Within DD-PBE0 on HSE06 geometries, Lu on Hf's site in monoclinic HfO2 (space group P21/c) (charge 0, spin 1/2, about C1 symmetry, nucleus: Hf with 7 O at 2.04 to 2.20 Å, 2.11 Å from the atom with the most spin) (remark: a lower, rearranged state exists; the isotropic part lacks core polarization) is found to have a ¹⁷⁷Hf Fermi contact hyperfine interaction of -19.4 MHz and a ¹⁷⁷Hf dipolar HFC A_dip (A∥ = A_iso + 2A_dip) of -0.73 MHz.
Within r2SCAN on r2SCAN+rVV10 geometries, the reaction Y-O + NH3 → Y-NH2 + H-O of one molecule with one Y-O bond in Y2Si2O7 glass (site-averaged over 3 representative bonds) (remark: the same calculation in r2SCAN+rVV10 missed its lab check on reaction energies; a learned potential made the glass; the search is unsure in glasses with a metal; at some sites the attacked bond doesn't fully break) is found to have an E(product) − E(empty glass) − E(free molecule) of 1.84 eV.
Within optB86b-vdW on r2SCAN geometries, solute La atoms in cubic TiC (titanium monocarbide) (space group Fm-3m) (rich limits from the elemental reference phases or the onset of spontaneous vacancy formation, neglecting secondary compound phases) (remark: the same calculation in r2SCAN missed its lab check; this route is in doubt) is found to have an equilibrium activation energy Q for diffusion via Ti vacancies in the Ti-rich limit, measured from its lowest-energy site of 6.91 eV and an equilibrium activation energy Q for diffusion via Ti vacancies in the C-rich limit, measured from its lowest-energy site of 6.04 eV.
the gas-phase dissociative ionization e⁻ + IrCp(vtms) → Ir(vtms) + Cp⁺ + 2 e⁻ (vtms: vinyltrimethylsilane) was studied in ωB97M-V//ωB97X-D3(BJ) (remark: not checked against measurements), where its thermochemical threshold at 0 K equals 12.57 eV.